Simulation summary

Calculations on Ge2Li2Pd (space group I41/amd, No. 141) with r2SCAN yield a magnetization M of 0.00 Bohr magnetons per atom.

Calculations on ordered In0.75Ga0.25Br (space group Cmcm, No. 63) with HSE06 yield a computed direct band gap of 1.60 eV.

Calculations on CmNiOs (space group Imma, No. 74) with r2SCAN yield a heat of formation of -0.26 eV/atom.

Calculations on NaPS3 (space group P21/m, No. 11) with r2SCAN yield a calculated density of 2.07 g/cm^3, a formation energy ΔEcp relative to the most competing phases of -11 meV atom⁻¹ and a cohesion energy of 3.36 eV/atom.

Calculations on nickel molybdate (NiMoO4) (space group I41md, No. 109) with a test of r2SCAN+U's magnetic order (no splitting calculated) yield an average altermagnetic splitting ⟨ΔE⟩ from HSE06 of 0.000 eV.

Calculations on CaPb3S4 (space group Pm-3m, No. 221) with r2SCAN yield a calculated density of 6.34 g/cm^3, a formation energy ΔEcp relative to the most competing phases of 14 meV atom⁻¹ and a cohesion energy of 3.89 eV/atom.

Calculations on CuFeO5P (space group C2/c, No. 15) (transition: Néel) with r2SCAN linear response, Monte Carlo yield an AFM transition temperature T_N from linear-response Jij of 279 K.

With HSE06, we obtain for potassium perrhenate (KReO4) (space group I41/a, No. 88) a computed direct band gap of 5.88 eV, a computed Eg^SOC of 5.85 eV, a calculated density of 4.50 g/cm^3 and a formation energy ΔEcp relative to the most competing phases of -207 meV atom⁻¹. When KReO4 (I41/a) is measured, the density is 4.68 g/cm³ (tetragonal).

Calculations on Br6LiMnRu (space group P312, No. 149) with r2SCAN+U+rVV10 yield an atomic volume of 24.0 Å3/atom.

Calculations on KPdTe6Zr2 (space group R-3, No. 148) with r2SCAN+rVV10 (remark: the magnetic order is undecided) yield a maximum on-site magnetic moment of 0.30 μB, a μ_0M_s of 0.03 T, an absolute spin polarisation at the Fermi level of 66 % and a ferromagnetic stabilization energy relative to the lowest competing magnetic order of -0.2 meV per magnetic atom.

With r2SCAN, we obtain for Ge2Mn2Th (space group I4/mmm, No. 139) a heat of formation of -0.60 eV/atom.

Calculations on CuGa4NiS8 (space group P1, No. 1) with r2SCAN yield a magnetization M of 0.00 Bohr magnetons per atom.

With r2SCAN+rVV10, we obtain for CsFe2TeSe2 (space group Cmcm) a magnetization M of 0.00 Bohr magnetons per atom.

With r2SCAN+rVV10, we obtain for BiCaClO2 (space group P21/m, No. 11) a calculated density of 5.42 g/cm^3 and a cohesion energy of 4.62 eV/atom.

With r2SCAN, we obtain for Al4Ba3O9 (space group C2, No. 5) a computed direct band gap of 3.92 eV.

With r2SCAN+U, we obtain for CoSn(BO3)2 (space group R-3) an atomic volume of 9.7 Å3/atom.